Calculated properties

[rev-vdW-DF2] solid La(C12H24N3)3 (C12H24N3 has SMILES CC(C)N=C([N-]C(C)C)N1CCCCC1), molecular crystal, space group P-1, 2 formula units per primitive cell, hypothetical packing copied from the Ce analogue: average La–N bond length = 2.533 angstrom, nearest H–H distance between neighbouring molecules = 2.18 angstrom, shortest non-bonded C...H distance between molecules = 2.84 angstrom, nearest C–C distance between neighbouring molecules = 3.53 angstrom